Crystal, Functional, Segregation energy E_seg from the bulk [eV], n-SBH change [eV]
"As for Si in plane 3 (site 4, with 4 Si as neighbours) at a contact of amorphous Ti0.50Si0.50 on Si, sample 14", "r2SCAN (our DFT code, on VASP's structure, k points: 4)", -0.84, -0.140
"P_Si at the a-Ti0.50(Si,Ge)0.50/Si0.5Ge0.5 contact (sample 1, plane 3, site 1, neighbours: 2 Ge, 2 Si)", "r2SCAN (VASP, unrelaxed, k points: 4)", -0.48, -0.547